{"formula": "Cl-modified TiN(100) (5.6 Cl nm⁻² added to the bare surface)", "case": "recoil ejection of Cl from the surface, kick along the outward normal to the Cl atom, which has 1 Cl-Ti bond to the surface and is outermost, 0.71 nm² cell at 0 K", "xc": "r²SCAN", "bond length d_Cl–Ti to the substrate before the impulse [Å]": 2.25, "q(Cl) of the kicked atom (Bader partitioning, before recoil) [e]": -0.57, "average net atomic charge (Bader) per Ti atom bonded to it before the recoil is applied [e]": 1.93}